Computed values

r2SCAN predicts that a near-interface O vacancy with N incorporated in an amorphous Al2O3/bixbyite In2O3(001) stack (in the amorphous Al2O3, 5.2 Å away from interface 1) (remark: one site in one model; shallow levels aren't counted; the passivant doesn't stay bonded at the defect; the defect moves or rebonds away from this site; includes a wider rearrangement of the stack; a more oxidized form may be more stable; its depth differs with its charge) has a stable charge with the Fermi level at the VBM of bixbyite In2O3 of 5 e.

r2SCAN+rVV10 predicts that a bilayer of H-WSTe (S-W-Te from the bottom) on H-WSTe (Te-W-S from the bottom) in AbA BaB stacking (sites lettered from the bottom, anions in capitals) (remark: not checked against measurements) has an interlayer spacing between the facing atomic planes of 3.093 Å, an interlayer shear mode of rigid layers of 13.3 cm-1 and an interlayer breathing mode of rigid layers of 27.1 cm-1.

r2SCAN on r2SCAN+rVV10 geometries gives a Zn atom (in C2H5Zn; bonded to C, and to P of the surface) of the adsorbed product of the step ZnEt2 → ZnEt* + Et* on bare, unpassivated (110) InP (at a coverage of 0.68/nm²) (remark: the product may have lower forms) a Bader charge of Zn (ground state) of 0.66 e, a Bader charge of Zn (with the core hole, counting its charge) of 1.07 e and an adsorbate's gain of Bader electrons with the core hole (which overstates the charge transfer) of 0.41.

PBEsol on HSE06 geometries predicts that Sr on Hf's site next to interstitial H in monoclinic HfO2 (P21/c) (charge 0, spin 1/2, about C1 symmetry, nucleus: Sr with 7 O at 2.30 to 2.49 Å and 1 H at 2.75 Å, part of the defect, 2.36 Å from the atom with the most spin) (remark: this charge is never the stable one; the isotropic part lacks core polarization) has an isotropic ⁸⁷Sr hyperfine coupling a of -14.7 MHz and an axial ⁸⁷Sr hyperfine coupling b (A∥ = a + 2b) of -6.04 MHz.

r2SCAN+rVV10 predicts that a short-circuited Ru(0001)/HfO2(111)/Ru(0001) capacitor with a polar Pca2_1 film (6 cation planes thick, hcp Ru strained to fit the film, abrupt single-domain model, polarization counted from cubic fluorite, with 1 O removed for each outermost cation at its top interface, polarized away from the top interface) (remark: not checked against measurements) has an out-of-plane zero-field polarization of the structure in the film's middle (counted from cubic fluorite) of 36.7 μC/cm², an electric displacement field in the film's middle of 38.1 μC/cm², an out-of-plane strain in the film's middle (relative to the bulk at the same in-plane lattice) of 0.0 % and a mean out-of-plane polar cation-anion offset in the bulk of 0.17 Å.

DD-r2SCAN predicts that a substitutional vanadium impurity at the Al site in rhombohedral AlLaO3 (R-3c) (total magnetization (μB): 2 for q = 0, 3 for q = -1) (remark: such values missed their lab check) has an emission width at 0 K (hole capture at charge -1) of 0.57 eV.

r2SCAN molecular dynamics gives one impact of a neutral 35 eV Ar atom on bare non-crystalline Al2O3 (incident normally, aim point 0.1 Å from the uppermost atom, O, path passing top-level O at 0.10 Å and Al 0.5 Å below the top at 1.49 Å, slab at 0 K) (remark: the total energy wasn't well conserved; one trajectory, not a mean; a learned potential made the glass) a greatest recoil energy of any of the slab's Al atoms of 3.38 eV and a greatest recoil energy of any of the slab's O atoms of 18.09 eV.

r2SCAN predicts that Pca2₁ Hf0.5Zr0.5O2:N (3.12% anion-site substitution, 1.56% of O sites vacant for charge compensation) (biaxially strained (0%) (111) film, single Hf16Zr16O61N2 SQS, coherent polarization reversal through the tetragonal structure) (remark: not checked against measurements) has a switching barrier of 51.2 meV per formula unit, an energy of the reversed state relative to the start, with the dopants left in place of 11.3 meV per formula unit and a spontaneous polarization (half the charge switched along c) of 47.9 μC/cm².

r2SCAN+rVV10 predicts that the reaction Mg (adatom) + Al (top layer) → Mg (top layer) + Al (adatom) (incorporation of an adatom) on clean AlAs (110) facet (1.36 nm² surface cell) (remark: not checked against measurements) has an incorporation energy (negative if favourable) of -0.28 eV.

r2SCAN predicts that an O atom (bonded to 2 Ga and 1 Zn; 2.90 Å from the defect) at an O vacancy (charge 0; the missing O was bonded to 2 Ga and 1 Zn; nearest metals Ga at 1.5 Å, Ga at 1.7 Å, Zn at 2.0 Å, Zn at 3.5 Å and Ga at 3.6 Å) in amorphous mixed oxide of indium, gallium and zinc in the atomic proportions 1:1:2 (remark: such values missed their lab check; a learned potential made the glass) has a quadrupole coupling C_Q of ¹⁷O of 5.10 MHz and a field-gradient asymmetry η of 0.55.

r2SCAN predicts that an O vacancy holding one H (charge 0; as H on metal; the missing O was bonded to 1 Ga and 3 Zn; nearest metals Zn at 1.8 Å, Zn at 1.9 Å, Ga at 1.9 Å, Ga at 2.9 Å and Zn at 3.0 Å) in amorphous Ga-Zn oxide (Ga:Zn = 1:1) (remark: not checked against measurements; a learned potential made the glass; it may ionize in a larger cell; this form is never the stable one in HSE06) has a standard deviation of the whole ESR pattern from In, Ga and H hyperfine splittings of 147.2 mT, a standard deviation of the whole ESR pattern from In, Ga and H hyperfine splittings (without the nucleus that adds most) of 10.3 mT and a participation ratio of the spin (as a share of a cell of about 160 atoms) of 0.029.

HSE06 gives V_O defect in the interface region of HfO2 on GaAs(110) (5.4 Å inside the amorphous HfO2 layer from interface 1, the top (110) GaAs face, 3 Hf neighbours bonded) (remark: one site in one model) a net spin moment (charge state +1) of 1 μB, a shortest distance across the vacancy, Hf-Hf (charge state +1) of 3.35 Å and a largest Hirshfeld spin of one atom, on Hf (charge state +1) of 0.28 μB.

r2SCAN ΔSCF predicts that a Ga atom (neighbours O at 1.90, 1.91, 1.93 and 1.94 Å; H at 1.71 Å; nearest metal Ga at 2.84 Å; 1.71 Å from the defect) at an O vacancy with one H 2.9 Å away (charge -1; as H on metal; the missing O was bonded to 4 Ga; the metals nearest to the vacant site are Ga at 1.4 Å, Ga at 1.5 Å, Ga at 2.4 Å, Ga at 3.5 Å and Ga at 3.8 Å) in amorphous In-Ga-O with In:Ga = 1:5 (remark: not checked against measurements; a learned potential made the glass; metals trap two of the electrons, and in HSE06 such forms are almost never as stable as charge +1; without the cell's charged background, about 0.2 eV higher per unit of positive charge) has a core-level Ga 2p binding-energy shift (relative to its element's mean in the defect-free film) of -0.19 eV.

PBEsol on rescaled r2SCAN geometries gives the Ti-Cl pair (Ti on Ru's site and Cl off-centre on a vacant Ru site) in Ru (P63/mmc) (96-site supercell) (remark: the same calculation in r2SCAN missed its lab check on indium's pairs in Cu and Ag; may include binding to the vacancy beside Cl) a binding energy (of the most stable configuration found, positive if they attract) of 0.355 eV.

PBEsol ΔSCF on r2SCAN+rVV10 geometries gives an O atom (in C8H20N2OTa; bonded to H and Ta) of the adsorbed product of the step O-Ta(NtBu)(NEt2)2* + H2O → O-Ta(NtBu)(NEt2)(OH)* + HNEt2 (earlier: Ta(NtBu)(NEt2)3 binds at O-H and loses NEt2 as HNEt2) on a-Ta2O5 (4.7 OH/nm²) (at a coverage of 0.79/nm²) (remark: not checked against measurements; one small patch, and a learned potential made the glass; the surface is metastable, as it has a lower form; the product may have lower forms) a core-level O 1s binding-energy shift (relative to O bonded to 2 H in gaseous H2O) of -2.95 eV.

rev-vdW-DF2 predicts that cleavage of hydrogen from surface-bound AlHCl, with AlCl and H both staying adsorbed, on Ni2Al3(10-11) terminated by aluminum has a Al-H distance in the transition state (breaking bond) of 3.00 Å, a magnitude of the transition state's imaginary frequency (rigid slab) of 288 cm-1 and a zero-point correction to the forward barrier of -0.05 eV.

HSE06 on r2SCAN geometries gives an In atom (bonded to 6 O; 2.77 Å from the defect) at interstitial H (charge -1; as a hydroxyl; nearest metals In at 2.6 Å, Ga at 2.7 Å, In at 2.8 Å, Ga at 2.8 Å and In at 2.8 Å) in amorphous mixed oxide of indium, gallium and zinc in the atomic proportions 2:2:1 (remark: such values missed their lab check, which had only other elements; a learned potential made the glass; metals trap two of the electrons, and in HSE06 such forms are almost never as stable as charge +1; includes a lasting rearrangement of the glass) a quadrupole coupling C_Q of ¹¹⁵In of -121 MHz.

PBEsol on rescaled r2SCAN geometries predicts that a free-standing 1.11 nm thick (001) film of Al3Hf (I4/mmm) (D022 structure, 5 atomic layers, both faces Al-terminated) (remark: not checked against measurements) has an excess energy over the bulk crystal (0 K, surplus atoms referred to Al metal) of 0.265 eV/atom and an excess energy per nominal surface area (0 K, surplus atoms referred to Al metal) of 1.39 J/m².

r2SCAN-D4/SMD//B3LYP-D4 gives the aqueous cleavage of the Mo-O bond of MoO2(OH)-OMoO2OH (a cluster model of MoO3) by oxalic acid (plus 3 explicit H2O, etchant conc. 1 M, route beginning with attachment of the incoming group to the metal) (remark: this method missed its lab check; the change with temperature is unreliable; rough, as its top isn't a saddle; the metal has fewer neighbors than in many solids, so may react far more easily than its film; the metal may hold too few waters; ωB97M-V's barriers on metals are below measured ones; forms with a further bridge, which can be much lower, were left out) a log10 of the Eyring rate per bond in s⁻¹ (80 °C, 1 mol/L of etchant) of 7.6.

r2SCAN-D4//rev-vdW-DF2 gives the sublimation 1/2 Ag2(C10H19N2)2(s) → AgC10H19N2(g) (C10H19N2 has SMILES CC(C)(C)N=C1CCC(C)(C)[N-]1) (P21/c phase, molecular solid, 2 formula units in each primitive cell) (remark: the same calculation in rev-vdW-DF2 missed its lab check on differences between like compounds) a sublimation enthalpy at 298 K of 257.2 kJ/mol.

r2SCAN predicts that a regular Si atom (as a self-trapping site) near the interface of HfO2/SiO2 on Si0.75Ge0.25(001) strained to Si (0.2 Å from interface 2 (first SiO2/HfO2 interface), on the a-HfO2 side, 4 O in the site's coordination shell) (remark: one site in one model; shallow levels aren't counted) has a stable charge across the gap of Si0.75Ge0.25 of 0.00 e.

r2SCAN predicts that nickel interstitial in amorphous GeS2 (in the 0 charge state, mean over the most stable site of each cell) (remark: a learned potential made the glass; the guest binds to a flaw of the glass in some cells) has a Bader charge of Ni of 0.59 e and a net spin moment of 1 μB.

TASK on r2SCAN geometries predicts that MgZnO2 (Pmc21) with 6.25% of the Zn sites occupied by Al (1.3×10²¹ cm⁻³) (neutral dopants arranged periodically in an ordered alloy, fixed undoped r2SCAN cell, without spin-orbit interaction) (remark: not checked against measurements) has a Fermi level above the conduction band edge of 1.021 eV.

TASK predicts that an O vacancy near the interface between monoclinic ZrO2(001) and amorphous SiO2, ZrO2 on top (site 3.5 Å inside monoclinic ZrO2, counted from interface 2, coordinated to 3 Zr) (remark: one site in one model; a nearby site is lower; a lower state of another sort isn't counted; the same calculation in HSE06 missed its lab check) has a transition level above valence band of monoclinic ZrO2 (+1/0) of 3.77 eV.